When YAlO3 (space group P3m1) (-2% biaxial strain in the (0001) plane) is calculated with GAM, the calculated band gap E_g is 2.9 eV.